DFT results

Crystal; Symmetry; Method; Volume [Å3/atom]
ZrTa2Nb5; I4/mmm; PBEsol; 18.0